Computed values

LDA predicts that a (100) slab of beta-gallium oxide (film 17.7 angstroms in thickness) has a VBM depth below vacuum of 7.30 eV.
PBE predicts that a (001) slab of rutile-type zirconia [P42/mnm] (film 4.8 angstroms in thickness) has a VBM depth below vacuum of 4.65 eV.
WC gives a (11-20) slab of SnSi3 [R3m] (H-terminated 8.1 Å slab) a VBM depth below vacuum of 4.60 eV.
PBE+D3(BJ) predicts that an isolated sheet of Ga3Te2Se [Cm] (1-layer-thick film) (remark: doubtful) has a VBM depth below vacuum of 5.20 eV.
HSE06@PBE gives the (110) surface of Si3C2Ge [C2221] (9.1 Å film) a VBM depth below vacuum of 4.94 eV.
PBE+D3 gives a (11-20) slab of Cd2CaP2 [P-3m1] (film 6.4 angstroms in thickness) a VBM depth below vacuum of 4.35 eV.
WC gives a (0001)-oriented slab of yttrium oxide (Y2O3) (thickness ≈ 10 Å, Al substituted for the outermost Y) a VBM depth below vacuum of 6.41 eV.
PBE0@PBE gives a (100) slab of stishovite (silica) (film 10.6 angstroms in thickness) a VBM depth below vacuum of 10.38 eV. In the lab, SiO2 (amorphous) shows an ionisation energy of 9.4 eV.
HSE06@PBE predicts that the (100) surface of In3Ga2AlP6 [C2] (18.0 Å film) has a VBM depth below vacuum of 5.75 eV.
HSE06@PBE gives the (11-20) surface of In2AlP3 [P3m1] (8.1 Å film) a VBM depth below vacuum of 5.85 eV.
PBE gives a sheet of Bi2ScIn3Sb2Te12 (remark: doubtful) a VBM depth below vacuum of 5.18 eV.
PBEsol gives a (100) slab of zinc metasilicate (ZnSiO3) [C2/m] (film 5.9 angstroms in thickness) a VBM depth below vacuum of 6.88 eV.
revPBE gives a (110) slab of tetragonal silver gallium sulfide (film 6.0 angstroms in thickness) a VBM depth below vacuum of 5.89 eV.
RPBE predicts that a (11-20) slab of Ga4InSb5 [R3m] (film 6.6 angstroms in thickness) has a VBM depth below vacuum of 4.37 eV.
r2SCAN predicts that a (100) slab of lithium indium oxide (LiInO2) [I41/amd] (film 10.8 angstroms in thickness) has a VBM depth below vacuum of 5.63 eV.
LDA predicts that an isolated sheet of SnPbS2 [P21/m] (1-layer-thick film) (remark: doubtful) has a VBM depth below vacuum of 5.09 eV.
rev-vdW-DF2 predicts that an isolated sheet of GeSb2Se2Te2 [R3m] (1-layer-thick film) (remark: doubtful) has a VBM depth below vacuum of 5.11 eV.
HSE06@PBE predicts that a (100) slab of Nb2CO2Se [P21] (film 10.9 angstroms in thickness) has a VBM depth below vacuum of 6.80 eV.
PBE+D3(BJ) gives the (11-20) surface of BeCdSSe [R3m] (7.7 Å film) a VBM depth below vacuum of 6.05 eV.
PBE predicts that a (11-20) slab of GaInPAs [P3m1] (film 4.1 angstroms in thickness) has a VBM depth below vacuum of 5.53 eV.
r2SCAN gives the (11-20) surface of Mg2Zn2S3Se [P3m1] (9.8 Å film) a VBM depth below vacuum of 6.21 eV.
r²SCAN+D3(BJ) gives an isolated sheet of α-tin monoxide (3L) a VBM depth below vacuum of 4.40 eV. Experiment gives SnO (P4/nmm) an ionisation energy of 4.65 eV (film, p-type, measured in air, photoelectron spectroscopy in air).
PBE gives a (11-20) slab of w-indium nitride (film 7.2 angstroms in thickness) a VBM depth below vacuum of 5.35 eV.
PBEsol predicts that a (11-20) slab of TiSi3C4 [P3m1] (film 7.8 angstroms in thickness) has a VBM depth below vacuum of 4.76 eV.
SCAN gives the (11-20) surface of CdZnO2 [R3m] (6.9 Å film) a VBM depth below vacuum of 5.86 eV.
PBEsol predicts that the (100) surface of RbAuI3 [C2/m] (11.7 Å film) has a VBM depth below vacuum of 4.93 eV.
HSE06 gives a (110) slab of NaKH2 [P4/mmm] (film 7.7 angstroms in thickness) a VBM depth below vacuum of 4.35 eV.
PBE gives a (11-20) slab of InCuPI [R3m] (film 10.3 angstroms in thickness) a VBM depth below vacuum of 4.87 eV.
HSE06+D3(BJ) predicts that a (110) slab of γ-copper(I) iodide [F-43m] (film 8.4 angstroms in thickness) has a VBM depth below vacuum of 5.57 eV. Measurements on CuI (F-43m) find an ionisation energy of 6 eV (photoemission threshold).
optB88-vdW predicts that a (001) slab of Bi2Li9Sb [Immm] (film 7.0 angstroms in thickness) has a VBM depth below vacuum of 4.45 eV.
PBE0@PBE gives a (010) slab of NbTaO5 [Cm] (film 9.6 angstroms in thickness) a VBM depth below vacuum of 7.80 eV.
PBEsol predicts that the (0001) surface of Li3Bi [P63/mmc] (12.7 Å film) has a VBM depth below vacuum of 3.01 eV. When Li3Bi (Fm-3m) is measured, the ionisation energy is 3.6 eV (photoemissive threshold).